Task: estimate the r2SCAN+SOC result for RbRaF6 in Pm-3 (remark: doubtful: the cells may differ in a second way, such as a distortion that only some of them made, so their differences needn't come from the stated change).
Answer: density of states within about 0.4 eV of the Fermi level 0.986 states/eV per atom

Q: What does WC give for NbTa in No. 25?
A: The density of states within about 0.4 eV of the Fermi level is 1.394 states/eV per atom.

Q: What does PBEsol give for AgNi in No. 51 (ferromagnetic (100) planes stacked antiferromagnetically) (remark: doubtful)?
A: The density of states within about 0.4 eV of the Fermi level is 1.518 states/eV per atom and the largest spin moment on one atom is 0.285 μB.

Task: estimate the PBEsol result for TiHf3Se8 in No. 166.
Answer: density of states within about 0.4 eV of the Fermi level 0.196 states/eV per atom

Q: What does PBEsol give for Ni8ZrHfAs4 in No. 65?
A: The density of states within about 0.4 eV of the Fermi level is 0.711 states/eV per atom.

Task: estimate the LDA result for Sn4Rh in No. 152.
Answer: density of states within about 0.4 eV of the Fermi level 0.330 states/eV per atom

Task: estimate the PBEsol result for Ga6Se3S2 in No. 166.
Answer: density of states within about 0.4 eV of the Fermi level 0.332 states/eV per atom

Task: estimate the LDA result for VSnO4 in I41md (spins parallel) (remark: doubtful: the cell isn't fully relaxed).
Answer: density of states within about 0.4 eV of the Fermi level 0.356 states/eV per atom, spin polarisation near the Fermi level 87.44 % and largest spin moment on one atom 0.930 μB

Task: estimate the r2SCAN result for SnV2HfS8 in No. 10 (FM ordering).
Answer: density of states within about 0.4 eV of the Fermi level 0.382 states/eV per atom, spin polarisation near the Fermi level 79.56 % and largest spin moment on one atom 1.233 μB

Task: estimate the HSE06 result for Pt2W2S6TeSe in No. 8.
Answer: density of states within about 0.4 eV of the Fermi level 0.227 states/eV per atom

Task: estimate the r2SCAN+D3(BJ) result for NbZr3Se5Te3 in P3m1 (on the lattice of NbMo3Se5Te3).
Answer: density of states within about 0.4 eV of the Fermi level 0.693 states/eV per atom

Q: What does HISS give for PtRu5CoTa5 in No. 44 ([010], [001] shear strain component = +6.75%)?
A: The density of states within about 0.4 eV of the Fermi level is 0.413 states/eV per atom.

Task: estimate the PBEsol result for Hf2MnNi3 in R-3m (spins tetrahedral).
Answer: density of states within about 0.4 eV of the Fermi level 0.995 states/eV per atom, largest spin moment on one atom 2.170 μB and energy relative to the parallel start 92.19 meV per Mn atom

Task: estimate the r2SCAN result for Nb2MoAl in P42/mmc.
Answer: density of states within about 0.4 eV of the Fermi level 0.718 states/eV per atom and energy relative to the Fm-3m order -33.81 meV/atom

Q: What does r2SCAN give for InCrTe4 in No. 10?
A: The density of states within about 0.4 eV of the Fermi level is 0.434 states/eV per atom and the largest spin moment on one atom is 3.008 μB.

Q: What does N12 give for C12H8Br2AgN4 in No. 2 (constrained to the C12H8Br2CuN4 lattice) (remark: doubtful: a missing or small moment may come from starting with too little spin, or none)?
A: The density of states within about 0.4 eV of the Fermi level is 0.104 states/eV per atom.